First-principles data

We ran ωB97X-D3(BJ) on the transition state for conversion of ZrCl3I and HI into ZrCl2I2 and HCl by homogeneous vapor-phase protonolysis (S = 0 pathway) and found that its Zr-Cl distance (breaking bond) is 2.53 Å, its Zr-Cl Mayer bond order (breaking bond) is 0.67, its H-I distance (breaking bond) is 1.83 Å, its H-I Mayer bond order (breaking bond) is 0.54, its Zr-I distance (forming bond) is 2.94 Å and its Zr-I Mayer bond order (forming bond) is 0.61.